First-principles data

PBEsol gives the (310) surface of WSi2 (C11b structure, unreconstructed, vicinal to (110)) (remark: not checked against measurements) a surface energy γ of 2.84 J m-2.
rev-vdW-DF2 predicts that the reaction Al(CH3)2Cl2* → Al(CH3)Cl2* + CH3* on Al-terminated RuAl(100) (remark: this method puts whole depositions too far uphill) has a reaction energy for separately adsorbed reactants and products of -0.18 eV.